Simulation summary

According to HSE06, neutral V_Cl in Sr2HFCl2 (P-4m2) (24-atom supercell) has a calculated largest gap near E_F of 3.589 eV, a calculated energy gap between occupied and unoccupied states of 1.091 eV, a net spin magnetisation per cell of 1 μB and a highest spin moment of any atom of 0.017 μB.